ScNi$_2$As$_2$ in P4/nmm / DFT (r2SCAN) / formation energy per atom: -0.68 eV/atom
Zr$_3$PdS in Cmcm / DFT (r2SCAN) / free-carrier plasma frequency: 3.04 eV / root-mean-square Fermi velocity: 3.13 ×10⁵ m/s / ρ·λ: 17.9 ×10⁻¹⁶ Ω m² / plasma frequency along the direction where it is lowest: 2.42 eV / largest intraband plasma frequency: 3.78 eV / resistivity scaling figure of merit ρλ for the best axis: 13.1 ×10⁻¹⁶ Ω m²
LaNi$_4$Ir in Cmmm / DFT (r2SCAN) / real part of the dielectric constant at a wavelength of 633 nm: -7.2 / imaginary part of the dielectric function at 633 nm: 28
Ca3Pd2In9 in Immm / DFT (r2SCAN) / Ca 3d partial density of states at the Fermi level per eV per Ca atom: 0.26 / Pd 4d partial density of states at the Fermi level per eV per Pd atom: 0.18 / In 5s partial density of states at the Fermi level per eV per In atom: 0.030 / In 5p partial density of states at the Fermi level per eV per In atom: 0.26
Sc6SnSb2Se3 in C2/m / DFT (r2SCAN) / reflectivity (450 nm): 37 % / reflectivity (550 nm): 39 % / reflectivity (633 nm): 41 % / reflectivity (650 nm): 41 %
NbS in P$\bar{6}$m2 / DFT (r2SCAN) / Nb 4d orbital occupancy per atom: 4.4 / occupied Nb 4d band center relative to the Fermi level: -3.65 eV / S 3p orbital occupancy per atom: 4.3 / occupied S 3p band center relative to the Fermi level: -6.41 eV
monoclinic Li$_2$MnO$_3$ / r2SCAN+U / principal component of the electric field gradient at the manganese site: 0.53 ×10²¹ V/m² / asymmetry parameter η of the Mn EFG tensor: 0.23 / magnitude of e²qQ/h at the Mn site: 4.25 MHz / max. NQR freq. (Mn): 1.26 MHz
NaSCN·2H$_2$O in C2/c / r2SCAN+rVV10 / calculated smallest direct band-gap energy E$_g$,dir: 4.58 eV
Ta$_2$Mn$_3$Sn in P6$_3$/mmc / DFT (r2SCAN) / absolute value of the spin moment μ$_S$ at the Mn site (SOC included): 2.99 μB
ScRhIrGa in F$\bar{4}$3m / DFT (r2SCAN) / λ at the reflectance dip: 410 nm / R$_{min}$ at the reflectivity dip: 37 %
C13H12S2 in P21212 / r2SCAN+rVV10 / minimum C–H interatomic distance: 1.08 angstrom / nearest-neighbour spacing d(C–C): 1.39 angstrom / minimum C–S interatomic distance: 1.76 angstrom
La$_2$Rh$_3$CuAs$_4$ in P$\bar{4}$m2 / DFT (r2SCAN) / calculated energy gap: 0.00 eV
C$_{18}$H$_{16}$N$_2$S$_2$ in P$\bar{1}$ / r2SCAN+rVV10 / S 3p orbital occupancy per atom: 3.9 / normalized first moment of the occupied S 3p projected density of states about the VBM: -3.02 eV
CaRh2 in Fd-3m / DFT (r2SCAN) / modulus of rigidity (G): 51.2 GPa / Young's modulus (Y): 137 GPa / Poisson's ratio: 0.33 / theoretical density: 7.74 g cm⁻³ / bulk modulus of elasticity: 137 GPa / universal anisotropy index (5G_V/G$_R$ + K$_V$/K$_R$ − 6): 0.21
Mg$_2$MnBr$_6$ in P$\bar{3}$1m / r2SCAN+U+rVV10 / splitting between the top valence band and the next same-spin band: 0.00 eV
Dy$_2$AuAl$_6$Si$_4$ in R$\bar{3}$m / DFT (r2SCAN) / Bader partial charge averaged over Dy sites: 1.54 e / Bader partial charge averaged over Au sites: -4.02 e / Bader partial charge averaged over Al sites: 1.86 e / Bader partial charge averaged over Si sites: -2.56 e
SrMgGaGe$_2$ in I$\bar{4}$m2 / DFT (r2SCAN) / free-carrier plasma frequency: 4.54 eV / root-mean-square Fermi velocity: 7.48 ×10⁵ m/s / ρ·λ: 19.2 ×10⁻¹⁶ Ω m² / plasma frequency along the direction where it is lowest: 3.16 eV / largest intraband plasma frequency: 6.47 eV / resistivity scaling figure of merit ρλ for the best axis: 9.89 ×10⁻¹⁶ Ω m²
AuSn$_3$P in P2$_1$/m, 119Sn Mössbauer parameters / r2SCAN+rVV10 / ⟨δ⟩ relative to CaSnO$_3$ or SnO$_2$: 2.53 mm/s
La3Ga8Al3 in Immm / DFT (r2SCAN) / nearest-neighbour spacing d(Ga–Ga): 2.62 angstrom / minimum Ga–Al interatomic distance: 2.64 angstrom / minimum La–Ga interatomic distance: 3.18 angstrom
HfCo$_4$Al in F$\bar{4}$3m / DFT (r2SCAN) / real part of the dielectric constant at a wavelength of 633 nm: -5.4 / imaginary part of the dielectric function at 633 nm: 22
Cs$_2$UO$_2$(P$_2$O$_7$) in Pmmn / r2SCAN shifted to the HSE06 gap / direct absorption edge (α = 1 μm⁻¹): 4.63 eV / calculated optical absorption onset relative to E$_g$: 0.27 eV / direct absorption edge (α = 10 μm⁻¹): 4.96 eV / 589 nm absorption coefficient due to k-conserving transitions: 0.00 per μm / limiting efficiency of a 0.5-micrometre-thick solar cell based on the direct absorption spectrum: 0.0 %
Y$_6$As$_5$S in C2/m / DFT (r2SCAN) (remark: metallic, and in good metals electrons carry most of the heat) / K/μ: 1.42 / longitudinal wave velocity: 5.50 km s⁻¹ / transverse elastic wave velocity v$_t$: 3.31 km s⁻¹ / mean sound velocity v$_m$: 3.66 km s⁻¹ / Debye characteristic temperature: 377 K / κ$_{ph}$,min: 0.81 W/mK
YAlSi in P$\bar{6}$m2 / DFT (r2SCAN) / Bader partial charge averaged over Y sites: 1.55 e / Bader partial charge averaged over Al sites: 1.11 e / Bader partial charge averaged over Si sites: -2.66 e
NaCa$_2$VF$_8$ in Cmmm / r2SCAN+U / N$_v$ at 300 K: 1.6e+21 cm⁻³ / splitting between the top valence band and the next same-spin band: 0.00 eV